Calculated properties

* Mg₂NiAu₄ [I4/mmm, No. 139], neutral nickel on the gold site (Ni_Au), pure-element reservoirs, 28-atom supercell: PET-OMat-S (machine-learned potential) E_form 0.76 eV
* NaLuPd6O8 [Pm-3], neutral Pd interstitial, 32-atom cell, from the pure elements: SCAN (remark: doubtful: it includes the strain energy of another functional's geometry) E_form 4.19 eV
* NbN [P-62m], neutral Nb vacancy (3-fold site), 36-atom cell, N-rich: HSE06 (remark: doubtful: it includes the strain energy of another functional's geometry) E_form 2.93 eV
* WRuIr2O8 [Cmm2], neutral O vacancy (site 2 of 4), 24-atom cell, from the pure elements: PBEsol E_form 3.52 eV
* ZrCrGe [P31m, No. 157], neutral vacancy on the zirconium sublattice (V_Zr), pure-element reservoirs, 27-atom supercell: rev-vdW-DF2 (remark: doubtful: it includes the strain energy of another functional's geometry) E_form 4.22 eV
* La₂Y₄Sn₃O₂ [I4/mmm, No. 139], neutral yttrium on the tin site (Y_Sn) (8-fold site), pure-element reservoirs, 33-atom supercell: r²SCAN+D3(BJ)-ATM E_form 6.24 eV
* HfTiGe₂O₈ [Cm, No. 8], neutral vacancy on the germanium sublattice (V_Ge) (site 1 of 2), pure-element reservoirs, 36-atom supercell: r2SCAN E_form 11.25 eV
* SrScPd2Al [I-4m2], neutral O interstitial, 25-atom cell, from the pure elements: SevenNet-0 (machine-learned potential) E_form -3.05 eV